Computed values

L10 MnPd, sheared by +1.5% between the [100] and [001] axes / GGA-PBE / near-Fermi-level density of states (DOS, window half-width ≈ 0.4 eV) 0.464 states/eV per atom / largest atomic spin magnetic moment 3.823 Bohr magnetons / energy relative to the unstrained structure 0.924 meV/atom / shear stress τ 1.349 GPa [lab value: unstrained MnPd (CuAuI type, P4/mmm): ordered moment = 4.4 μB (for Mn, 298 K, neutron diffraction)]
VZr in Pm-3m, ε_[001] = +1.2%, uniaxial / PBE+rVV10L / near-Fermi-level density of states (DOS, window half-width ≈ 0.4 eV) 1.145 states/eV per atom / largest atomic spin magnetic moment 1.947 Bohr magnetons / energy relative to the unstrained structure 0.689 meV/atom / σ_uniaxial (tensile > 0) 0.990 GPa
La2Ni7 in R-3m, +1% biaxial strain in the (0001) plane / GGA-PBEsol / near-Fermi-level density of states (DOS, window half-width ≈ 0.4 eV) 0.930 states/eV per atom / energy relative to the unstrained structure 1.916 meV/atom / ⟨σ_∥⟩ (tension positive) 2.278 GPa
Li3Ni3AgO8 in R-3m, at a pressure of 5 GPa / GGA-PBEsol / near-Fermi-level density of states (DOS, window half-width ≈ 0.4 eV) 0.519 states/eV per atom / spin polarization near E_F 49.00 % / largest atomic spin magnetic moment 0.574 Bohr magnetons
ordered Mo0.75W0.25Si2 in Immm, biaxially strained by +0.5% in the (010) plane / GGA-PBE / near-Fermi-level density of states (DOS, window half-width ≈ 0.4 eV) 0.125 states/eV per atom / energy relative to the unstrained structure 0.903 meV/atom / ⟨σ_∥⟩ (tension positive) 2.344 GPa
MgCo6Si6 in P6/mmm / GGA-PBEsol / near-Fermi-level density of states (DOS, window half-width ≈ 0.4 eV) 0.474 states/eV per atom
Hf3NbO8 in Pmm2, -1.5% uniaxial strain along [001] / optB88-vdW (remark: doubtful) / near-Fermi-level density of states (DOS, window half-width ≈ 0.4 eV) 0.305 states/eV per atom
CuZnCr4O8 in I-4m2, biaxially strained by +1.2% in the (100) plane / GGA-PBEsol / near-Fermi-level density of states (DOS, window half-width ≈ 0.4 eV) 0.358 states/eV per atom / spin polarization near E_F -7.30 % / largest atomic spin magnetic moment 2.187 Bohr magnetons / energy relative to the unstrained structure 2.213 meV/atom